Calculated properties

crystal	space group	case	measured	method	remark	result
Ag4AuSnBiSb	#24	-	-	DFT (PBEsol)	doubtful: the cell and its end members may not have kept one structure	mixing energy relative to Ag4AuSnSb2 and Ag4AuSnBi2 in the P-4m2 structure 0.947 meV/atom
Pd2TeSe6(11-20)	#162	10.1 Å film	-	DFT (r2SCAN)	-	ionization potential (IP) 5.20 eV
Sb6SeTe8	#12	-	-	TASK	-	calculated band gap 0.52 eV
rubidium potassium sodium antimonide (RbKNaSb)	#216	(110) face, 8.6 Å film	-	MS2	-	E_vac − E_CBM 1.75 eV
La-Co-Zn compound LaCoZn	#157	neutral lanthanum vacancy, 27-atom cell	-	HSEsol	-	D(E) averaged from about 0.4 eV below to about 0.4 eV above E_F 0.505 states/eV per atom
Zr3NbC2N2	#166	-	-	DFT (r2SCAN)	-	calculated band gap 0.00 eV
fcc nickel	-	-	saturation moment per atom 0.62 μB (fcc)	DFT (LDA)	-	total magnetic moment per atom 0.58 μ_B/atom
Mg-Zr-Rh compound MgZrRh	#62	-	-	r²SCAN+rVV10	-	D(E) averaged from about 0.4 eV below to about 0.4 eV above E_F 0.592 states/eV per atom
BaSbSe2F	#14	-	-	r²SCAN+D3(BJ)	-	a-axis lattice constant 14.18 angstrom; cell parameter along the b axis 6.287 angstrom; c 6.208 angstrom
cobalt hafnium fluoride (CoHfF6)	#225	-	-	DFT (r2SCAN)	doubtful: the run may have ended in a false, metastable or unconverged electronic or spin state	D(E) averaged from about 0.4 eV below to about 0.4 eV above E_F 0.518 states/eV per atom; spin polarization ratio near the Fermi energy -100 %
RbMgCrF6	P312	(11-20) surface, 7.8 Å film	-	r²SCAN+rVV10	-	calculated band gap 2.31 eV
magnesium platinum telluride (MgPtTe)	#216	-	-	DFT (PBEsol)	-	D(E) averaged from about 0.4 eV below to about 0.4 eV above E_F 0.184 states/eV per atom
Zr8CN2	C2/m	-	-	DFT (r2SCAN)	-	enthalpy of formation -0.90 eV atom⁻¹
NiPo (nickel polonide)	#194	(10-10) face, 10.8 Å film	-	DFT (r2SCAN)	-	E_vac − E_F 4.37 eV
Y-Ni-Zn compound YNi2Zn4	#139	-	-	DFT (PBEsol)	-	lowest zone-center optical phonon frequency (negative if imaginary) 102.4 cm⁻¹
La2GeS5(100)	#55	3.9 Å film	-	hybrid DFT (HSE06)	-	calculated band gap 1.48 eV
AlB2-type scandium diboride(10-11)	-	4.3 Å film	-	DFT (PBEsol)	-	surface formation energy 2.69 J m-2
Pb5S2Se3	Immm	(100) surface, 8.5 Å film	-	DFT (LDA)	-	ionization potential (IP) 4.83 eV
Mg-Ti-Au compound MgTiAu4	-	(010)-oriented film, about 9 Å thick ({001} on the underlying tetragonal axes), with Hg for the outermost Au	-	DFT (r2SCAN)	-	D(E) averaged from about 0.2 eV below to about 0.2 eV above E_F 0.754 states/eV per atom
Ca-Pt-Al compound CaPt3Al2	#191	neutral calcium interstitial, 36-atom cell	-	DFT (PBEsol)	-	D(E) averaged from about 0.4 eV below to about 0.4 eV above E_F 0.286 states/eV per atom
Pt-Ag compound Pt2Ag3	#84	-	-	DFT (PBEsol)	-	B_0 169 GPa
Ag4SiGeTe6	#8	-	-	PET-OMat-S (machine-learned potential)	-	transverse elastic wave velocity in the polycrystal 1.476 km/s; Debye characteristic temperature from elastic data 156.1 K
Co-Ni compound CoNi3	#166	-	-	MACE-MPA-0 (machine-learned potential)	-	atomic volume 10.9 A^3/atom
Mg-Hf-Ni compound Mg3HfNi4	#123	(110) face, 8.7 Å film	-	DFT (r2SCAN)	-	mean distance to the closest neighbouring atom 2.548 angstrom; slab thickness d between the centres of the outermost atoms 6.902 angstrom; minimum interatomic distance 2.497 angstrom